crystal; space group; case; method; E_f [eV]
Sr₂LaNbN₄; Pmn2₁, no. 31; neutral lanthanum self-interstitial (Laᵢ), relative to the pure elements, supercell of 32 atoms; SevenNet-0 (machine-learned potential); 1.01